Simulation summary

GGA-PBEsol run on tetragonal CdAs₂ (cadmium diarsenide) [I4₁22, #98] (remark: without LO-TO splitting) finished: top optical phonon = 253 cm⁻¹
GGA-PBEsol run on hexagonal yttrium oxide sulfide [P-3m1, #164] (remark: without LO-TO splitting) finished: top optical phonon = 461 cm⁻¹